First-principles data

Q: What does GFN1-xTB (tight binding) give for rhombohedral InGa₆P₅As₂ (R3m, #160)?
A: The elastic constant C44 is 29.28 GPa, the Hill-averaged Poisson ratio is 0.282, the Vickers hardness (empirical model) is 5.097 GPa, the vL (polycrystal) is 5.085 km/s, the speed of sound (shear waves, polycrystal) is 2.803 km/s and the ΘD (elastic) is 326.4 K.

Q: What does r2SCAN give for hexagonal ordered Mg₀.₅Zn₀.₅O (P6₃mc, #186) (P = 6 GPa)?
A: The volumetric strain is -3.847 %.

Task: estimate the HISS+SOC result for monoclinic Cu₂CdSiSe₂Te₂ (C2, #5).
Answer: electron effective mass m* 0.15 m0

Q: What does PBEsol give for cubic Ca₂AlVO₆ (Fm3̄m, #225)?
A: The Voigt–Reuss–Hill shear modulus is 114.0 GPa, the E_Hill is 285.5 GPa, the elastic constant C11 is 327.7 GPa, the elastic constant C12 is 124.6 GPa and the elastic constant C44 is 123.1 GPa.